benchrotrene (C9H6CrO3) in P21/m, under 3 GPa; r2SCAN+rVV10; average electron effective mass 2.03 m_0
2H-tungsten(IV) sulfide; r2SCAN+D3(BJ); calculated direct band gap 1.898 eV [measured: smallest direct gap 2.0 eV (300 K, A exciton transition energy, exciton binding not added)]
CaTiCl6 in R-3m; PBEsol; formation enthalpy -1.89 eV per atom
AlAu3O6 in P-1; HSE06; calculated band gap 2.39 eV